DFT results

Q: What does r²SCAN+rVV10 give for BiMnSe2Cl (C2/m, No. 12)?
A: The electron band mass is 0.40 m_e.

Task: estimate the r²SCAN+rVV10 result for InIrF6 (C2/m).
Answer: electron band mass 0.90 m_e